Q: What does LAK ΔSCF on r²SCAN geometries give for an O atom (of a hydroxyl; neighbours Ga at 1.94 Å (which has 4 O), Zn at 1.98 Å (4 O); H at 1.000 Å; 1.0 Å from the defect) at interstitial H (charge -1; as a hydroxyl; nearest metals Ga at 2.3 Å, Zn at 2.4 Å, Zn at 2.7 Å, Ga at 2.8 Å and In at 2.9 Å) in a-InGaZnO4 (low density, 5.53 g/cc) (remark: a learned potential made the glass; metals trap two of the electrons, and in HSE06 such forms are almost never as stable as charge +1; without the cell's charged background, about 0.2 eV higher per unit of positive charge)?
A: The O 1s core-level shift (CLS) from the mean O binding energy in the pristine film is 1.24 eV.

Task: estimate the HSE06 ΔSCF on r²SCAN+rVV10 geometries result for an O atom (in C3H8ClOSi; bonded to H and Si; donating an H bond to O) of the adsorbed product of the step O-Si(nPr)Cl2* + H2O → O-Si(nPr)Cl(OH)* + HCl (earlier: Si(nPr)Cl3 binds at O-H and loses Cl as HCl) on amorphous SiO2 with 4.1 OH per nm² (coverage 0.69 per nm²) (remark: not checked against measurements; one small patch, and a learned potential made the glass; the surface is metastable, as it has a lower form; the product may have lower forms).
Answer: O 1s binding energy shift relative to O bonded to 2 H in gas-phase H2O -1.72 eV

Task: estimate the PBEsol ΔSCF on HSE06 geometries result for an O atom (bonded to 2 Ga at 1.79 to 1.89 Å and 1 In at 2.09 Å; 2.0 Å into the amorphous InGa3Zn2O8 from the interface) in a stack of non-crystalline HfO2 layer over a non-crystalline InGa3Zn2O8 underlayer (remark: atoms' shifts narrowly missed their lab check; one small model of the interface).
Answer: EB − ⟨EB⟩ for O 1s (average taken inside the amorphous InGa3Zn2O8) -0.04 eV, initial-state (IS) term of the O 1s core-level shift (CLS) with the mean line inside the amorphous InGa3Zn2O8 taken as zero -0.20 eV and total minus initial-state O 1s core-level shift (both relative to the mean line inside the amorphous InGa3Zn2O8) 0.16 eV

Q: What does LAK ΔSCF on r²SCAN geometries give for an O atom (of a hydroxyl; neighbours Ga at 1.83 Å (which has 4 O), Zn at 2.03 Å (4 O); H at 0.997 Å; 1.0 Å from the defect) at interstitial H (charge -1; as a hydroxyl; nearest metals Zn at 2.3 Å, Ga at 2.3 Å, Ga at 2.5 Å, Ga at 3.2 Å and Zn at 3.3 Å) in a-GaZnO (Ga:Zn = 1:1) (remark: a learned potential made the glass; it may ionize in a larger cell; metals trap two of the electrons, and in HSE06 such forms are almost never as stable as charge +1; includes a lasting rearrangement of the glass; without the cell's charged background, about 0.2 eV higher per unit of positive charge)?
A: The O 1s core-level shift (CLS) from the mean O binding energy in the pristine film is 0.74 eV.